DFT results

Crystal & System & Theory & Remark & Smallest eigenvalue of the on-site force-constant matrix of Cu [eV/Å²] & Middle eigenvalue of the on-site force-constant matrix of Cu [eV/Å²] & on-site IFC of Cu (stiffest axis) [eV/Å²] \\
\hline
ZnO & substitutional copper on the zinc site, charge +1, 2 unpaired electrons & HSE06 hybrid DFT & its small supercell probably lowers the symmetry; from a small supercell, whose images affect the defect strongly & 10.9 & 12.2 & 15.8 \\